Simulation summary

ordered Ga0.25Al0.75P (space group P-43m, cubic), point defect Er(Al), an ordered alloy / DFT-HSE06 / distance from the Er atom to its nearest neighbour, P (charge 0): 2.64 Å / displacement of the Er atom from the lattice site (charge 0): 0.02 Å